{"compound": "Ga₃Te₂S", "system": "ultrathin sheet", "method": "PBE+D3", "ionization potential (IP) [eV]": 5.48}
{"compound": "Li₂SnN₂(11-20) surface", "space_group": "P-3m1", "system": "thickness t = 4.9 Å", "method": "HSE06", "ionization potential (IP) [eV]": 4.91}